r2SCAN meta-GGA gives Sr₃Ni₂H₉ (I4/mmm, no. 139) a mean reaction energy for full H₂ release of 1.57 eV per molecule and a total mass fraction releasable as H₂ of 2.33 %.